First-principles data

Q: What does r2SCAN give for a pair made of the Ga vacancy and a S atom occupying an As lattice site (V_Ga–S_As) in zinc-blende gallium arsenide (charge -2) (remark: such values missed their lab check; one k-point can split like atoms by about 0.3 eV)?
A: The initial-state As 3d binding-energy shift from the perfect crystal (one atom 2.8 Å from the defect's centre) is -1.12 eV and the initial-state As 3d binding-energy shift from the perfect crystal (mean over 2 atoms 2.9 Å from the defect's centre) is -1.14 eV.

Q: What does r2SCAN give for a pair made of a Si atom occupying an Al lattice site and a Si atom occupying an Al lattice site (Si_Al–Si_Al) in zinc-blende aluminum arsenide [F-43m] (charge 0) (remark: such values missed their lab check; one k-point can split like atoms by about 0.3 eV)?
A: The initial-state As 3d binding-energy shift from the perfect crystal (mean over 2 atoms 5.5 Å from the defect's centre) is -0.10 eV.